{"formula": "PbAt2", "case": "freestanding sheet", "xc": "HSE06", "electron affinity (EA) [eV]": 3.67}
{"formula": "VSe2H", "case": "freestanding sheet, 2L, parallel orientation, Se eclipsing Se", "xc": "r2SCAN", "electron affinity (EA) [eV]": 4.38}
{"formula": "Ga2TeSe", "case": "freestanding sheet, untwisted bilayer, Se facing a hollow of the other layer", "xc": "rev-vdW-DF2", "remark": "doubtful", "electron affinity (EA) [eV]": 4.18}
{"formula": "Te2As2S", "case": "freestanding sheet, bilayer, one layer rotated by 180°, Te directly above S", "xc": "HSE06+D3", "electron affinity (EA) [eV]": 3.84}
{"formula": "PbZnSeTe", "case": "sheet, two layers, turned 180°, Se over a hollow", "xc": "HSE06+D3", "remark": "doubtful", "electron affinity (EA) [eV]": 4.25}
{"formula": "Mg2Ga2S5", "case": "sheet, two layers, parallel, S over S", "xc": "r2SCAN+D3(BJ)", "electron affinity (EA) [eV]": 3.83}
{"formula": "tin zinc sulfide (SnZnS2)", "case": "freestanding sheet", "xc": "HSE06", "remark": "doubtful", "electron affinity (EA) [eV]": 3.04}
{"formula": "SiP", "case": "sheet, two layers, parallel, P over Si", "xc": "HSE06+D3", "electron affinity (EA) [eV]": 4.37}
{"formula": "GaTeSiAs", "case": "freestanding sheet, 2L, parallel orientation, Te eclipsing Te", "xc": "r2SCAN+D3(BJ)", "remark": "doubtful", "electron affinity (EA) [eV]": 4.49}
{"formula": "MgSnSi2O6", "case": "sheet, two layers, parallel, Sn over Mg", "xc": "MS1", "remark": "doubtful", "electron affinity (EA) [eV]": 0.68}
{"formula": "NpO2F2", "case": "freestanding sheet, bilayer, parallel stacking, O over F", "xc": "HSE06", "electron affinity (EA) [eV]": 6.05}
{"formula": "MgCaSbI", "case": "freestanding sheet, bilayer, parallel stacking, I over Ca", "xc": "LDA", "electron affinity (EA) [eV]": 3.97}
{"formula": "NbS2H", "case": "freestanding sheet, bilayer, parallel stacking, S over H", "xc": "r2SCAN+rVV10", "electron affinity (EA) [eV]": 4.33}
{"formula": "gallium selenide (GaSe)", "case": "freestanding sheet, parallel-stacked bilayer with Se directly above non-interfacial Se", "xc": "HSEsol", "electron affinity (EA) [eV]": 3.81}
{"formula": "CrSCl", "case": "freestanding sheet, bilayer, one layer rotated by 180°, Cl directly above Cr", "xc": "rVV10", "remark": "doubtful", "electron affinity (EA) [eV]": 5.49}
{"formula": "scandium selenide (Sc2Se3)", "case": "freestanding sheet, bilayer, parallel stacking, Se over Sc", "xc": "rev-vdW-DF2", "electron affinity (EA) [eV]": 5.16}
{"formula": "SnAt2", "case": "freestanding sheet, 2L, parallel orientation, At eclipsing At", "xc": "LDA+SOC", "electron affinity (EA) [eV]": 4.20}
{"formula": "Ag2BrI", "case": "freestanding sheet, untwisted bilayer, I facing a hollow of the other layer", "xc": "HSE06@PBE", "remark": "doubtful", "electron affinity (EA) [eV]": 4.51}
{"formula": "Te2Se", "case": "freestanding sheet, bilayer, parallel stacking, Te over Se", "xc": "r2SCAN+rVV10", "remark": "doubtful", "electron affinity (EA) [eV]": 5.38}
{"formula": "Sb2S2Te", "case": "freestanding sheet, bilayer, parallel stacking, S over Sb", "xc": "HSE12s", "electron affinity (EA) [eV]": 4.77}
{"formula": "Po3Bi2", "case": "freestanding sheet, 180°-twisted bilayer with Po directly above non-interfacial Po", "xc": "r2SCAN+rVV10", "electron affinity (EA) [eV]": 4.46}
{"formula": "HfSSe", "case": "freestanding sheet", "xc": "PBEsol", "electron affinity (EA) [eV]": 5.12}
{"formula": "In2SeS", "case": "freestanding sheet, bilayer, parallel stacking, S over Se", "xc": "LDA", "remark": "doubtful", "electron affinity (EA) [eV]": 4.56}
{"formula": "BSe", "case": "freestanding sheet, 2L, parallel orientation, Se eclipsing Se", "xc": "r2SCAN+rVV10", "electron affinity (EA) [eV]": 3.00}
{"formula": "Po2Bi2S", "case": "freestanding sheet, bilayer, parallel stacking, Po over Bi", "xc": "MS0", "electron affinity (EA) [eV]": 4.40}
{"formula": "WSTe", "case": "freestanding sheet, bilayer, parallel stacking, S over W", "xc": "LDA", "remark": "doubtful", "electron affinity (EA) [eV]": 3.28}
{"formula": "ZrSeHI", "case": "sheet, two layers, turned 180°, Se over I", "xc": "LDA", "remark": "doubtful", "electron affinity (EA) [eV]": 2.78}
{"formula": "SrH2S2", "case": "freestanding sheet, bilayer, one layer rotated by 180°, H directly above S", "xc": "LDA", "electron affinity (EA) [eV]": 1.84}
{"formula": "calcium indium sulfide (Ca2In2S5)", "case": "freestanding sheet, parallel-stacked bilayer with S directly above non-interfacial S", "xc": "r2SCAN+rVV10", "electron affinity (EA) [eV]": 4.77}
{"formula": "tin mercury selenide (SnHgSe2)", "case": "freestanding sheet, 2L, parallel orientation, Se eclipsing Se", "xc": "r2SCAN+rVV10", "remark": "doubtful", "electron affinity (EA) [eV]": 4.26}
{"formula": "LaFI2", "case": "freestanding sheet, bilayer, parallel stacking, I over La", "xc": "rev-vdW-DF2", "electron affinity (EA) [eV]": 3.99}
{"formula": "LuOBr", "case": "freestanding sheet, 2L, parallel orientation, Br eclipsing Br", "xc": "HSE06+D3", "electron affinity (EA) [eV]": 2.85}